[transition-state theory on r2SCAN+rVV10] dried a-SiO2 with strained, exposed Si sites and 1.4 free OH/nm², reaction Si3H8 → SiH(SiH3)2* + H* (opening one of the surface's Si-O bonds), 10 Pa gas pressure, 1.45 nm² cell (remark: this method missed its lab check on sticking probabilities; one patch of a glass that a learned potential made; the product can fall back, so it assumes a further step that takes 1 s; the slab has a lower form): common logarithm of the net per-site reaction rate in s⁻¹ at 150 °C, competition from other reactions ignored = -1.2, common logarithm of the net per-site reaction rate in s⁻¹ at 250 °C, competition from other reactions ignored = -1.2, common logarithm of the net per-site reaction rate in s⁻¹ at 350 °C, competition from other reactions ignored = -1.3, common logarithm of the net per-site reaction rate in s⁻¹ at 450 °C, competition from other reactions ignored = -2.5
[transition-state theory on r2SCAN+rVV10] amorphous Si3N4 with 4.3 NH2 and 4.3 NH per nm², reaction [C2F3O2]* + HfCp(NMe2)3 → NMe2* + [C2F3O2]Hf(C5H5)(NMe2)2 (HfCp(NMe2)3 = (cyclopentadienyl)tris(dimethylamido)hafnium) at a full inhibitor layer of CF3COOH (bound by CF3COOH + NH2* → C2O2F3* + NH3; 3.4 per nm²), less one molecule per cell,, 1.16 nm² cell, gas at 10 Pa (remark: not checked against measurements; a higher saddle may lie on the way; an unconfirmed saddle; its edge-sharing tetrahedra may be unusually reactive; one patch of a glass that a learned potential made; the slab has a lower form; with estimated vibrations): common logarithm of the net per-site reaction rate in s⁻¹ at 150 °C, competition from other reactions ignored = -34.7, common logarithm of the net per-site reaction rate in s⁻¹ at 250 °C, competition from other reactions ignored = -29.3, common logarithm of the net per-site reaction rate in s⁻¹ at 350 °C, competition from other reactions ignored = -25.6
[transition-state theory on r2SCAN+rVV10] amorphous Al2O3 surface bearing 7.2 OH groups per nm², reaction [C5H7O2]* + Mo(NtBu)2(NMe2)2 → NMe2* + [C5H7O2]Mo(NtBu)2(NMe2)* (Mo(NtBu)2(NMe2)2 = bis(tert-butylimido)bis(dimethylamido)molybdenum) at a full inhibitor layer of acetylacetone (enol) (bound by Hacac + OH* → C5H7O2* + H2O; 3.6 per nm²), less one molecule per cell,, 10 Pa gas pressure, 1.11 nm² cell (remark: not checked against measurements; a lower path may exist; crowded by its periodic images; one patch of a glass that a learned potential made; the product can fall back, so it assumes a further step that takes 1 s; the slab has a lower form; with estimated vibrations): common logarithm of the net per-site reaction rate in s⁻¹ at 150 °C, competition from other reactions ignored = -29.3, common logarithm of the net per-site reaction rate in s⁻¹ at 250 °C, competition from other reactions ignored = -27.5, common logarithm of the net per-site reaction rate in s⁻¹ at 350 °C, competition from other reactions ignored = -26.4
[transition-state theory on optB88-vdW//r2SCAN+rVV10] bare Ru(0001), reaction Ru(dmbd)(CO)3 → C9H9O3Ru* + H* (by C-H scission; Ru(dmbd)(CO)3 = tricarbonyl(2,3-dimethylbutadiene)ruthenium) at a full inhibitor layer of butylphosphonic acid (bound by BuPO3H2 → PC4H10O3* + ½ H2; 5.7 per nm²), less one molecule per cell,, 1.57 nm² cell, gas at 10 Pa (remark: not checked against measurements; from a constrained structure, not a true saddle; the final products' energy is unknown; the reference layer relaxed to a lower form; with estimated vibrations): common logarithm of the net per-site reaction rate in s⁻¹ at 150 °C, competition from other reactions ignored = -43.4, common logarithm of the net per-site reaction rate in s⁻¹ at 250 °C, competition from other reactions ignored = -35.7, common logarithm of the net per-site reaction rate in s⁻¹ at 350 °C, competition from other reactions ignored = -30.4
[transition-state theory on rev-vdW-DF2//r2SCAN+rVV10] clean W(110), reaction Zr(NMe2)4 → C8H23N4Zr* + H* (by C-H scission; Zr(NMe2)4 = tetrakis(dimethylamido)zirconium) at a full inhibitor layer of acetylacetone (enol) (bound by Hacac → C5H7O2* + ½ H2; 2.7 per nm²), less one molecule per cell,, 10 Pa gas pressure, 1.48 nm² cell (remark: not checked against measurements; assumes that the H is carried off; with estimated vibrations): common logarithm of the net per-site reaction rate in s⁻¹ at 150 °C, competition from other reactions ignored = -2.0, common logarithm of the net per-site reaction rate in s⁻¹ at 250 °C, competition from other reactions ignored = -3.0, common logarithm of the net per-site reaction rate in s⁻¹ at 350 °C, competition from other reactions ignored = -3.6
[transition-state theory on optB88-vdW//r2SCAN+rVV10] clean Mo(110), reaction GaMe3 → C3H8Ga* + H* (by C-H scission; GaMe3 = trimethylgallium) at a full inhibitor layer of (dimethylamino)trimethylsilane (bound by SiMe3(NMe2) → SiC5H14N* + ½ H2; 2.0 per nm²), 10 Pa gas pressure, 1.54 nm² cell (remark: not checked against measurements; from a constrained structure, not a true saddle; other bonds change too; the inhibitors move aside, over an unknown barrier; the top may be a constrained point on the way into the layer; with estimated vibrations): common logarithm of the net per-site reaction rate in s⁻¹ at 150 °C, competition from other reactions ignored = -5.5, common logarithm of the net per-site reaction rate in s⁻¹ at 250 °C, competition from other reactions ignored = -4.4, common logarithm of the net per-site reaction rate in s⁻¹ at 350 °C, competition from other reactions ignored = -3.7
[transition-state theory on r2SCAN+rVV10] bare amorphous HfO2, reaction MoCl5 → MoCl4* + Cl*, 1.19 nm² cell, gas at 10 Pa (remark: this method missed its lab check on sticking probabilities; an upper limit; no saddle was found; one patch of a glass that a learned potential made): common logarithm of the net per-site reaction rate in s⁻¹ at 150 °C, competition from other reactions ignored = 4.2, common logarithm of the net per-site reaction rate in s⁻¹ at 250 °C, competition from other reactions ignored = 4.1, common logarithm of the net per-site reaction rate in s⁻¹ at 350 °C, competition from other reactions ignored = 4.1, common logarithm of the net per-site reaction rate in s⁻¹ at 450 °C, competition from other reactions ignored = 4.1